First-principles data

Within rev-vdW-DF2//r2SCAN+rVV10, (cyclopentadienyl)tris(dimethylamido)hafnium adsorbed on a full inhibitor layer of HCOOH (bound by HCOOH + OH* → CHO2* + H2O; 4.1 per nm²), less one molecule per cell, on amorphous SiO2 with 4.1 OH per nm² (1.45 nm² cell) (remark: not checked against measurements; one patch of a glass that a learned potential made; the slab has a lower form) is found to have an adsorption energy for molecular (undissociated) adsorption, negative if favourable of -0.90 eV.